According to HSE06 ΔSCF on r²SCAN+rVV10 geometries, a C atom (in CH2O; bonded to 2 H and O, and to O of the surface) of reacted HCHO (turned into CH3O2 (with OH from the slab, on Si)) on SiO₂(0001) (α-quartz, 9.7 geminal silanols/nm²) (at a coverage of 0.70/nm²) (remark: its lab check passed, but had no case like this; other products may be lower) has a C 1s binding energy (referenced to the vacuum level of the adsorbate-free surface, calibrated to one measured line) of 293.93 eV.
According to r²SCAN ΔSCF on r²SCAN+rVV10 geometries, a C atom (bonded to 2 H, N and C; C-N 1.45 Å, C-C 1.53 Å) of intact adsorbed Hf(NEtMe)4 on bare Ru(0001) (coverage 0.63 per nm²) (remark: its lab check passed, but had no case like this; the hole is probably overscreened in this small cell; a charge-transfer final state, so the main line may lie higher) has a C 1s core-level binding energy relative to EF (calibrated against one experimental peak) of 286.12 eV.
At the RPBE ΔSCF on r²SCAN+rVV10 geometries level, a C atom (in C6H13S; bonded to 3 H and C) of reacted HexSH (split into C6H13S (on Mo) and H (on Mo)) on Mo(110), with half a layer of O in threefold hollows (2×1) (coverage 0.89 per nm²) (remark: its lab check passed, but had no case like this; other products may be lower; the hole is probably overscreened in this small cell) shows a C 1s core-level binding energy relative to EF (calibrated against one experimental peak) of 284.54 eV.
According to HSE06 ΔSCF on r²SCAN+rVV10 geometries, a C atom (in C2H6N; bonded to 3 H and N; one of 2 alike) of the adsorbed product of the step Hf(NMe2)4 → Hf(NMe2)3* + NMe2* on pristine (1̄11) facet of m-HfO₂ (at a coverage of 0.76/nm²) (remark: its lab check passed, but had no case like this; the product may have lower forms) has a C 1s binding energy (referenced to the vacuum level of the adsorbate-free surface, calibrated to one measured line) of 289.87 eV.